Simulation summary

Formula & Symmetry & Case & Theory & Remark & Quadrupole coupling eQVzz/h of ²⁷Al [MHz] & Net spin on the atom (in its Voronoi cell) [electrons] \\
\hline
α-Al2O3 & R-3c & N on O's site next to N on O's site, charge -1, spin 1/2, about C1 symmetry, nucleus: Al with 5 O at 1.86 to 2.01 Å and 1 N at 1.87 Å, 1.87 Å from the atom with the most spin & r²SCAN on HSE06 geometries & - & -7.59 & 0.000 \\
w-AlN & - & P_Al center, charge -3, spin 1/2, about C1 symmetry, nucleus: Al with 4 N at 1.86 to 1.96 Å and 1 P at 2.43 Å, 2.43 Å from the atom with the most spin & r²SCAN on HSE06 geometries & this charge is never the stable one & -5.25 & 0.080 \\